First-principles data

thermal ALD of Mo on Mo(321) from MoCl4, then H2O, doses: 10 Pa for 2 s then 100 Pa for 10 s, with 5 s purges by a mean-field microkinetic model on RPBE//rev-vdW-DF2 (worse than guessing on published processes) (remark: this model missed its lab check; every site acts as a step edge in the model; saturation is unsure, as dense layers rebuild the surface; etching; that may be false, as this functional puts deposition too far uphill) -> net Mo loading per cycle at T = 400 °C -2.6 atoms/nm²